Calculated properties

monoclinic beryllium magnesium sulfide (BeMg3S4) in Cm / SevenNet-l3i5 (machine-learned potential) / energy of formation: -1.28 eV/atom